Computed values

Q: What does r²SCAN+rVV10 give for the reaction Si-CH3 + CH3OH → Si-OCH3 + CH4 of one molecule with one Si-CH3 bond in hydrogenated amorphous silicon carbide (a-SiC:H, 42 at.% H, Si40C44H60 cell) (one representative bond (d = 1.88 Å), attacked Si with 4 C neighbours, leaving C with 3 H and 1 Si neighbours at 106°, 108°, 120° to the bond, no molecule present) (remark: the glass is a bond-switching model)?
A: The Bader charge of the attacked Si is 2.78 e and the Bader charge of the leaving C is -0.73 e.

Task: estimate the HSE06 result for interstitial Ag in wurtzite InN (space group P63mc) (with the pure elements as reservoirs) (remark: an unsure finite-size correction; a lower state may be missing; not checked against measurements).
Answer: formation energy with Fermi level in mid gap 2.86 eV, most stable charge with Fermi level in mid gap 1 e and formation energy with Fermi level at valence band top (charge +1) 2.52 eV

Q: What does r²SCAN with HSE06 band edges give for Zr incorporated on the Ga sublattice (Zr_Ga) in cubic Ga7AlAs8 (space group F-43m, no. 216) (ordered alloy, 24g site with 4-fold As coordination, mean distance 2.46 Å, atoms exchanged with the pure elemental phases) (remark: not checked against measurements)?
A: The formation energy with Fermi level in mid gap is 0.49 eV and the most stable charge with Fermi level in mid gap is 1 e.

Task: estimate the HSE06 result for Cu incorporated on the Y sublattice (Cu_Y) in cubic Y2O3 (charge +1, spin 1/2, on the Y site with 6 O at a mean 2.28 Å, about C1 symmetry, nucleus: O with 1 Cu at 1.90 Å and 3 Y at 2.29 to 2.41 Å, 3.09 Å from the atom with the most spin).
Answer: principal ¹⁷O hyperfine value (smallest in size) 0.77 MHz, principal ¹⁷O hyperfine value (middle in size) 1.29 MHz, principal ¹⁷O hyperfine value (largest in size) -9.00 MHz and core-polarization part of the isotropic ¹⁷O hyperfine coupling 2.74 MHz

Task: estimate the r²SCAN with a full core hole result for an O atom (neighbours Ga at 1.82 Å (which has 4 O), Ga at 1.83 Å (4 O), In at 2.11 Å (6 O)) in amorphous In-Ga-Zn oxide (In:Ga:Zn = 3:2:1) (defect-free, quenched sample 4, 1 eV broadening, energy scale calibrated to ZnO's measured peak) (remark: such values missed their lab check; a learned potential made the glass).
Answer: onset of the O K-edge absorption (where the cross-section reaches 0.25 Mb) 532.43 eV, centroid of the O K-edge absorption (over 528 to 548 eV) 539.03 eV, peak energy of the O K-edge absorption (1st of 2 peaks) 534.3 eV and peak energy of the O K-edge absorption (2nd of 2 peaks) 537.7 eV

Q: What does r²SCAN ΔSCF on r²SCAN+rVV10 geometries give for a surface Ga atom (bonded to 4 O, and to O of the adsorbate; 1.9 Å below the adsorbate-free surface's top heavy atom) beside the adsorbed product of the step OH* + EtOH → OEt* + H2O on OH-covered β-Ga2O3(010) (terminal hydroxyl density 5.8 nm⁻², bridging hydroxyl density 5.8 nm⁻²) (θ = 0.73 nm⁻²) (remark: its lab check passed, but had no case like this; its calibration, in a metal, may not carry over; the product may have lower forms)?
A: The core-level Ga 2p3/2 binding energy (from the vacuum level of the adsorbate-free surface, calibrated to one measured line) is 1122.57 eV.

Q: What does ωB97M-V/SMD//B3LYP-D4 with 12 explicit outer waters give for aqueous [Cu(C2H8N2)(OH)(H2O)]⁺ (square planar, doublet, ligand bound by 2 amine N; ligand, in any protonation state: ethylenediamine)?
A: The total intrinsic atomic orbital charge on the outer waters is -0.02 e.

Q: What does optB86b-vdW give for polar α-In2Se3-type monolayer In2S3 carrying a GaSe-type AlTe monolayer on top (1×1 on 1×1 cells, the polar layer strained to fit, as the polar layer's dipole switches from away from GaSe-type AlTe to toward it) (remark: not checked against measurements; rough, as the gap is nearly or fully closed)?
A: The change in the electrostatic potential step (vacuum above minus below) is 2.094 V and the change in the mean electrostatic potential at GaSe-type AlTe's atoms relative to the polar layer's is 0.864 V.